Computed values

| formula | symmetry | system | method | cell parameter a [angstrom] | c-axis lattice parameter [angstrom] | mean distance between the dopant and its 6 nearest neighbours [angstrom] | atomic volume change ΔΩ/Ω0 [%] |
|---|---|---|---|---|---|---|---|
| Ta2CrC3 (tantalum chromium carbide) | P-3m1 | Cu replacing Cr, 1 in 8 | DFT (r2SCAN) | 3.135 | 14.85 | 2.202 | 0.172 |